Within r²SCAN+rVV10 with HSE06 band edges, a fluorite ThO2 (111)/cubic Si (111) heterostructure, coincidence cell 3 is found to have a VBM of the film relative to the substrate of -3.43 eV and a CBM of the film relative to the substrate of 1.48 eV.
Rh(001) on Pb-ended PbTiO3(100) (tetragonal perovskite structure) was studied in r²SCAN+rVV10 (remark: this method failed a lab check: a work of adhesion's change between two substrates), where its ideal work of separation (W_sep) equals 1.36 J/m^2, its work of adhesion Wad (at most 2γ_metal) equals 1.36 J/m^2 and its equilibrium contact angle equals 124 degrees.
Within r²SCAN+rVV10, Pnma K2SO4(001) on P21/c TaON(11-1) is found to have a separation work of 0.616 J/m^2, a shortest interatomic distance across the interface of 2.18 angstrom and an interface dipole potential of -2.41 eV.
a tetragonal PtS (001)/rhombohedral Al2O3 (01-12) heterostructure, coincidence cell 3 was studied in r²SCAN+rVV10 with HSE06 band edges, where its VBM of the film relative to the substrate equals 1.49 eV and its CBM of the film relative to the substrate equals -5.14 eV.
a fcc Pt (111)/hexagonal Zr5Al3C (0001) junction was studied in r²SCAN+rVV10, where its shortest interatomic distance across the interface equals 1.98 angstrom.
Within r²SCAN, Ca2O8Pt3 in R-3m is found to have an ion-clamped dielectric constant (r²SCAN) of 5.20.
Ga2AsP (110) contacted by Pt2Si was studied in r²SCAN, where its interface energy per unit area equals 0.811 J/m^2.
the 2D heterostructure Bi2Te3/BiOBr was studied in r²SCAN+rVV10 with HSE06 band edges, where its CBM of the top layer relative to the bottom layer equals -0.150 eV.
an α2-Ti3Al (0001)/cubic GeTe (100) junction was studied in r²SCAN+rVV10 (remark: this method failed a lab check: work of separation), where its separation work equals 2.58 J/m^2.
an orthorhombic Pt3Ge2 (100)/orthorhombic K2PtS2 (001) junction was studied in r²SCAN+rVV10, where its shortest interatomic distance across the interface equals 2.39 angstrom and its interface dipole potential equals 4.04 eV.
Within r²SCAN+rVV10, a cubic RbF (100)/monoclinic Ba2Bi2O5 (100) junction is found to have a separation work of 0.200 J/m^2, a shortest interatomic distance across the interface of 2.57 angstrom and an interface dipole potential of -1.22 eV.
an AlPb/amorphous HfO2 stack was studied in r²SCAN (remark: a learned potential made the glass; this method failed a lab check: effective work function on HfO₂), where its metal gate effective work function equals 3.64 eV.
I4/mmm K2HgO2(110) on Cmcm Ta3N5(001) was studied in r²SCAN+rVV10, where its separation work equals 1.75 J/m^2, its shortest interatomic distance across the interface equals 2.13 angstrom and its interface dipole potential equals -2.06 eV.
monolayer SnS on Sb(0001) was studied in r²SCAN+rVV10, where its unrelaxed work of separation W_sep equals 0.338 J/m^2, its interfacial separation d_int equals 3.19 angstrom, its contact work function equals 4.25 eV and its vacuum level shift on adding the 2D layer equals -0.0890 eV.
an orthorhombic ZrGeTe4 (010)/monoclinic As2Te3 (001) junction was studied in r²SCAN+rVV10, where its separation work equals 0.247 J/m^2, its shortest interatomic distance across the interface equals 3.24 angstrom and its interface dipole potential equals -0.115 eV.
Within r²SCAN+rVV10 with HSE06 band edges, hexagonal Zr (0001)/tetragonal SrS2 (112) (remark: this method failed a lab check: a barrier's change between two metals on one substrate) is found to have an electron barrier height of 0.642 eV and a hole barrier height of 1.73 eV.